Calculated properties

r²SCAN+rVV10 run on BaSr2As2 (No. 164) finished: mean phonon frequency (Ba) = 72 cm-1, mean phonon frequency (Sr) = 111 cm-1, mean phonon frequency (As) = 120 cm-1
DFT (r2SCAN) run on orthorhombic chromium monoboride finished: mean phonon frequency (Cr) = 294 cm-1, mean phonon frequency (B) = 635 cm-1
DFT (r2SCAN) run on double perovskite barium indium niobate finished: mean phonon frequency (Ba) = 100 cm-1, mean phonon frequency (In) = 186 cm-1, mean phonon frequency (Nb) = 258 cm-1, mean phonon frequency (O) = 375 cm-1
DFT (r2SCAN) run on Li3CeSb2 (P-3m1) finished: mean phonon frequency = 195 cm-1, Debye temperature of the mean phonon frequency = 374 K, widest phonon gap = 42 cm-1, zero point energy = 36.2 meV/atom, isochoric specific heat at 298 K = 0.337 J/(g K)
DFT (r2SCAN) run on BaIrIn4 (No. 51) finished: mean phonon frequency (Ba) = 84 cm-1, mean phonon frequency (Ir) = 105 cm-1, mean phonon frequency (In) = 104 cm-1
r²SCAN+rVV10 run on AgC2N2H4S (No. 2) finished: mean phonon frequency (Ag) = 77 cm-1, mean phonon frequency (C) = 780 cm-1, mean phonon frequency (N) = 593 cm-1, mean phonon frequency (H) = 1738 cm-1, mean phonon frequency (S) = 227 cm-1
DFT (r2SCAN) run on NaY(PO4)F (No. 12) finished: mean phonon frequency (Na) = 150 cm-1, mean phonon frequency (Y) = 199 cm-1, mean phonon frequency (P) = 656 cm-1, mean phonon frequency (O) = 498 cm-1, mean phonon frequency (F) = 278 cm-1
DFT (r2SCAN) run on silver pyrosulfate (No. 2) finished: mean phonon frequency (Ag) = 71 cm-1, mean phonon frequency (S) = 652 cm-1, mean phonon frequency (O) = 495 cm-1
DFT (r2SCAN) run on Al5P3Se3 (No. 25) finished: mean phonon frequency (Al) = 310 cm-1, mean phonon frequency (P) = 305 cm-1, mean phonon frequency (Se) = 145 cm-1
DFT (r2SCAN) run on La2MgZnS5 (No. 36) finished: mean phonon frequency (La) = 109 cm-1, mean phonon frequency (Mg) = 216 cm-1, mean phonon frequency (Zn) = 147 cm-1, mean phonon frequency (S) = 227 cm-1
DFT (r2SCAN) run on Sr2Ga2S5 (Pbca) finished: mean phonon frequency (Sr) = 106 cm-1, mean phonon frequency (Ga) = 183 cm-1, mean phonon frequency (S) = 238 cm-1
r²SCAN+rVV10 run on LuNb6Cl18 (No. 148) finished: mean phonon frequency (Lu) = 104 cm-1, mean phonon frequency (Nb) = 209 cm-1, mean phonon frequency (Cl) = 204 cm-1
DFT (r2SCAN) run on Ag3(AsO4)2 (No. 14) finished: mean phonon frequency (Ag) = 132 cm-1, mean phonon frequency (As) = 303 cm-1, mean phonon frequency (O) = 431 cm-1
DFT (r2SCAN) run on KAu(IO3)4 (No. 5) finished: mean phonon frequency (K) = 101 cm-1, mean phonon frequency (Au) = 151 cm-1, mean phonon frequency (I) = 188 cm-1, mean phonon frequency (O) = 413 cm-1
r²SCAN+U run on MgFeCrO4 (No. 74) finished: mean phonon frequency (Mg) = 346 cm-1, mean phonon frequency (Fe) = 248 cm-1, mean phonon frequency (Cr) = 315 cm-1, mean phonon frequency (O) = 463 cm-1
DFT (r2SCAN) run on SrCa2CuF8 (No. 2) finished: mean phonon frequency (Sr) = 156 cm-1, mean phonon frequency (Ca) = 220 cm-1, mean phonon frequency (Cu) = 202 cm-1, mean phonon frequency (F) = 271 cm-1
r²SCAN+U run on Cs3MnO3 (No. 2) finished: mean phonon frequency (Cs) = 70 cm-1, mean phonon frequency (Mn) = 257 cm-1, mean phonon frequency (O) = 317 cm-1
r²SCAN+rVV10 run on Ag4TiTe4 (No. 121) finished: mean phonon frequency (Ag) = 87 cm-1, mean phonon frequency (Ti) = 226 cm-1, mean phonon frequency (Te) = 112 cm-1
DFT (r2SCAN) run on RbZn2(HPO4)(PO4) (No. 2) finished: mean phonon frequency (Rb) = 79 cm-1, mean phonon frequency (Zn) = 187 cm-1, mean phonon frequency (H) = 1613 cm-1, mean phonon frequency (P) = 641 cm-1, mean phonon frequency (O) = 502 cm-1
DFT (r2SCAN) run on Cu2Ga2TeSe3 (C2) finished: mean phonon frequency (Cu) = 120 cm-1, mean phonon frequency (Ga) = 169 cm-1, mean phonon frequency (Te) = 126 cm-1, mean phonon frequency (Se) = 160 cm-1
DFT (r2SCAN) run on Mg3MoO6 (No. 146) finished: mean phonon frequency (Mg) = 319 cm-1, mean phonon frequency (Mo) = 267 cm-1, mean phonon frequency (O) = 453 cm-1
r²SCAN+U run on Sr2V3O9 (No. 9) finished: mean phonon frequency (Sr) = 115 cm-1, mean phonon frequency (V) = 388 cm-1, mean phonon frequency (O) = 428 cm-1
DFT (r2SCAN) run on In3SnO6 (No. 148) finished: mean phonon frequency (In) = 153 cm-1, mean phonon frequency (Sn) = 194 cm-1, mean phonon frequency (O) = 370 cm-1
DFT (r2SCAN) run on BaBe2N2 (No. 140) finished: mean phonon frequency (Ba) = 101 cm-1, mean phonon frequency (Be) = 669 cm-1, mean phonon frequency (N) = 491 cm-1